Simulation summary

[r2SCAN+D4] SrAl4O7 [C2/c], +2% uniaxial strain along [010], other dimensions held: calculated smallest direct gap = 4.284 eV [measured: SrAl4O7 (C2/c): optical gap = 5.11 eV (powder, doped with 15% Dy3+, combustion synthesis, UV absorption)]
[PBEsol] monoclinic Na2LaBiSe4 [P2/m]: hole mass (harmonic mean over directions) = 0.465 m_e, shear modulus (Hill average) = 21.07 GPa, Young's modulus (Hill average) = 53.00 GPa, Poisson's ratio (Hill average) = 0.258, longitudinal speed of sound in a polycrystal = 3.443 km/s
[PET-OMat-S (machine-learned potential)] Cu2SiS3 [Cmc21], +0.75% biaxial strain in the (010) plane: volume = 18 Å³ per atom
[PBEsol] tetragonal AgPN2 [I-42d] (remark: doubtful: two programs disagree under PBEsol): energy of formation = -0.1 eV per atom